{"compound": "Sn3AuNa2", "space_group": "P63/mmc", "system": "r2SCAN-relaxed structure", "method": "LAK + Boltzmann transport with a constant mean free path", "remark": "the same calculation in r2SCAN missed its lab check; the mean Hall coefficient's sign depends on the scattering that is assumed", "ordinary weak-field Hall coefficient at 295 K (negative if electron-like) (field along a) [×10⁻¹⁰ m³/C]": -8.56, "ordinary weak-field Hall coefficient at 295 K (negative if electron-like) (field along c) [×10⁻¹⁰ m³/C]": 11.1, "ordinary weak-field Hall coefficient at 295 K (negative if electron-like) (averaged over directions) [×10⁻¹⁰ m³/C]": -2.02}
{"compound": "gas-phase reaction BiCl2(NHMe) → BiCl2 + NHMe", "method": "PBE0-D3(BJ)", "Bi-N distance to the leaving ligand in the reactant [Å]": 2.098, "total Wiberg-Mayer bond order to the leaving ligand": 0.92, "relaxed force constant of the bond that breaks [N/m]": 239, "Bader charge on the leaving ligand in the reactant [e]": -0.42, "electronic dissociation energy to unrelaxed fragments [kJ/mol]": 236}
{"compound": "α-cristobalite SiO2(101) with 4.9 single silanols per nm²", "system": "band of the O-H stretch of hydrogen-bonded OH bonded to Si (2 modes per cell) at the reacting site before the step Hf-O-H* + ZrCl4 → Hf-O-ZrCl3* + HCl (earlier: HfCl4 binds at O-H and loses Cl as HCl, then H2O replaces the grafted group's Cl with OH, releasing HCl (three times)), 1.6 nm² cell", "method": "PBEsol", "remark": "not checked against measurements; rough, from few k-points", "infrared intensity (per cell, summed over both in-plane directions) [km/mol]": 3500}
{"compound": "reaction AlCl3* → AlCl2* + Cl* on Al/Ni-terminated NiAl(110) precovered with 7.5 Cl per nm²", "system": "surface cell area 0.94 nm²", "method": "optB88-vdW//rev-vdW-DF2", "remark": "the same calculation in rev-vdW-DF2 missed its lab check on clean surfaces' barriers; the layer rearranges into a higher form than its reference, and a lower one may exist; an adsorbed state may be short-lived; the barrier may be too high, as the path starts above the reactants' lowest state; the saddle has no imaginary mode on a rigid slab", "activation barrier from the adsorbed reactant [eV]": 0.90}